TiMoGe [Pnma], -1% uniaxial strain parallel to [010]; DFT (PBEsol); volume: 15.4 Å³ per atom
ordered Ba0.5Sr0.5ZrAs2O8 [C2/m]; r2SCAN meta-GGA; lattice constant a: 17.39 Å; lattice constant b: 5.611 Å; lattice constant c: 8.538 Å; density: 4.287 g/cm³; mean distance to the nearest neighbour: 1.800 Å; β of the conventional cell: 116.4 °
ScMnPb [Pnma]; PBEsol+DMFT; largest lasting moment of a d shell in the paramagnet: 3.379 μB; largest instantaneous moment of a d shell: 3.551 μB
CaPt2As [I-42d], on the lattice of BaPt2As; HSEsol+SOC; density of states within about 0.2 eV of the Fermi level: 0.271 states/eV per atom
Sr2Rh2Pt [Immm]; PET-OMat-S (machine-learned potential); lowest optical phonon at the zone centre (negative if imaginary): 79.17 cm⁻¹
Mg2Al2O5 [P6_3/mmc]; DFT (PBEsol); energy of formation: -2.87 eV per atom
Al2GaPAs2 [Imm2]; DFT (PBEsol); volume: 22.0 Å³ per atom
Co3CuIn2 [P3m1]; HSE06 hybrid DFT; net moment: 0.98 μB per atom
C6H11NO5 [P1], +1.5% uniaxial strain parallel to [010]; r²SCAN+D3(BJ); longest distance from N to its first shell of neighbours: 1.052 Å; mean transverse strain: -0.401 %
Ga3BN2As2 [Pm]; r2SCAN meta-GGA; energy of formation: -0.30 eV per atom
In2Pd6B [Fm-3m]; DFT (PBEsol); volume: 14.8 Å³ per atom
ScNi6Zn [P-6m2]; DFT (PBEsol); volume: 11.6 Å³ per atom